Computed values

Crystal & Symmetry & Functional & Formation enthalpy [eV atom⁻¹] & experiment \\
\hline
cubic La1 P3 Sr3 & P2₁3, no. 198 & r2SCAN+rVV10 & -1.5 & - \\
Sb4Se3S3 & Pmc21 & r2SCAN+rVV10 & -0.3 & - \\
tetragonal Al1 O4 Sr2 & I4/mmm, no. 139 & r²SCAN & -2.9 & - \\
tetragonal Ag2 Cd1 S4 Si1 & I4̄2m, no. 121 & r²SCAN & -0.6 & - \\
cubic Au3 Nb1 Te4 & P4̄3m, no. 215 & r2SCAN+rVV10 & -0.2 & - \\
cubic ordered Mg₀.₇₅Hg₀.₂₅Te & P4̄3m, no. 215 & r2SCAN+rVV10 & -0.8 & - \\
monoclinic Gd2 Hf2 O7 & C2/m, no. 12 & r²SCAN & -3.7 & - \\
orthorhombic Al1 Gd1 O3 & Imma, no. 74 & r²SCAN & -3.6 & Al1 Gd1 O3 (perovskite, Pnma): formation enthalpy = -1785 kJ/mol (298 K) \\
monoclinic Cr2 Ga1 K1 O8 & C2/m, no. 12 & r²SCAN & -2.0 & - \\
orthorhombic Ca1 Lu2 O4 & Pnma, no. 62 & r²SCAN & -3.6 & - \\
cubic S4 Ta1 Tl3 & I4̄3m, no. 217 & r2SCAN+rVV10 & -0.8 & - \\
Cu3Au-type TaIr₃ & - & r²SCAN & -0.8 & - \\
orthorhombic Hf1 La2 O5 & Pnma, no. 62 & r²SCAN & -3.8 & - \\
tetragonal Bi1 N2 U2 & I4/mmm, no. 139 & r²SCAN & -1.4 & - \\
tetragonal Ga2 Mg1 Te4 & I4̄, no. 82 & r2SCAN+rVV10 & -0.6 & - \\
KGd(CO3)2 & C2/c & r²SCAN & -2.3 & - \\
orthorhombic Li2 O7 Si3 & Pbcm, no. 57 & r²SCAN & -2.9 & - \\
double perovskite Cs₂NaSmCl₆ & - & r2SCAN+rVV10 & -2.5 & - \\
rhombohedral B1 Be2 F2 O3 Rb1 & R32, no. 155 & r²SCAN & -3.0 & - \\
ZrFe2Si2 & I4/mmm & r²SCAN & -0.6 & - \\
KMgAs & P4/nmm & r2SCAN+rVV10 & -0.9 & - \\
Fe4O5 & Cmcm & r2SCAN+U & -1.5 & - \\
tetragonal O7 Sn2 Sr3 & I4/mmm, no. 139 & r²SCAN & -2.6 & - \\
monoclinic I4 Pb1 Sr4 & C2/m, no. 12 & r2SCAN+rVV10 & -1.5 & - \\
triclinic O9 Y1 Zr4 & P1, no. 1 & r²SCAN & -3.6 & - \\
tetragonal Ag1 In2 Sb1 Te2 & I4̄m2, no. 119 & r2SCAN+rVV10 & -0.3 & - \\
cubic Ca6 O8 Pd1 & Fm3̄m, no. 225 & r²SCAN & -2.7 & - \\
tetragonal Au2 O2 Sr1 & I4₁/amd, no. 141 & r²SCAN & -1.2 & - \\
cubic double perovskite Pb₂ScTaO₆ & - & r²SCAN & -2.6 & - \\
orthorhombic Hf1 S4 Sr2 & Pbam, no. 55 & r2SCAN+rVV10 & -2.2 & - \\
tetragonal Co1 F4 Mg1 & I4₁md, no. 109 & r2SCAN+U & -3.1 & - \\
AlPSe4 & P-42c & r2SCAN+rVV10 & -0.5 & - \\